First-principles data

DFT (r2SCAN) run on orthorhombic ZnSrBaP2 (Cmc2_1), (100) surface, 8.5 Å thick layer finished: electron affinity = 2.21 eV
DFT (LDA) run on trigonal Cd2MgSe3 (P-3m1), (10-10) surface, 13.7 Å thick layer finished: electron affinity = 5.41 eV
rVV10 run on monoclinic ordered PtSe1.8Te0.2 (Cm), 2D slab, 1 ML (remark: doubtful) finished: electron affinity = 4.62 eV
DFT (PBEsol) run on monoclinic americium(II) iodide (P2_1/c), (001) surface, 7.6 Å thick layer finished: electron affinity = 3.90 eV
hybrid DFT (HSE06) run on orthorhombic mercury sulfide (Pmn2_1), (100) surface, 15.3 Å thick layer finished: electron affinity = 4.43 eV
TASK run on tetragonal ordered Cs0.8K0.2Au (P4/mmm), (110) surface, 8.8 Å thick layer finished: electron affinity = 0.91 eV
hybrid DFT (HSE06) run on La3Mn2N5 (Immm), (100) surface, 3.6 Å film (remark: not the ground state; doubtful) finished: electron affinity = 1.43 eV
WC run on cubic thallium hexafluorogermanate (Fm-3m), (110) surface, 6.0 Å thick layer finished: electron affinity = 2.80 eV